HISS run on oxygen-vacancy–sulfur complex near the amorphous SiO2/amorphous InGaZnO4 interface (model no. 2), distance from interface 1 into the amorphous SiO2: 0.4 Å (remark: one site in one model; includes a wider rearrangement of the stack; the same calculation in HSE06 missed its lab check) finished: (+3/0) charge transition level above the VBM of amorphous InGaZnO4 = 1.59 eV, (+2/0) charge transition level above the VBM of amorphous InGaZnO4 = 1.54 eV
TASK run on O vacancy near the amorphous Al2O3/amorphous InGaZnO4 interface, layer: amorphous InGaZnO4, distance from interface 1: 6.4 Å, bonded atoms: 2 In + 2 Zn (remark: one site in one model; a metastable level in HSE06; the glass itself may hold the carrier; the same calculation in HSE06 missed its lab check) finished: (+1/0) charge transition level above the VBM of amorphous InGaZnO4 = 1.68 eV
TASK run on an O vacancy near the interface of amorphous HfO2 on amorphous InGaZnO4, 5.1 Å into the amorphous InGaZnO4 from interface 1, at a site bonded to 2 Ga + 1 In + 1 Zn (remark: one site in one model; one charge is only metastable; the defect moves or rebonds away from this site; not converged with the cell's size; a lower structure may be missing; the same calculation in HSE06 missed its lab check) finished: (+2/+1) charge transition level above the VBM of amorphous InGaZnO4 = 3.72 eV